When tetragonal BeCdO2 in P-4m2 is calculated with PBEsol+D3(BJ)-ATM, the relative total energy (Pmn21 phase taken as zero) is 81.26 meV/atom. When tetragonal BeZnSe2 in I-42d is calculated with r2SCAN+D3(BJ) (remark: doubtful: it includes the strain energy of another functional's geometry), the relative total energy (Pmn21 phase taken as zero) is -10.05 meV/atom. We ran HISS on orthorhombic ZrTiSi2 in Amm2 (remark: doubtful: it includes the strain energy of another functional's geometry) and found that its relative total energy (Pmn21 phase taken as zero) is 36.04 meV/atom.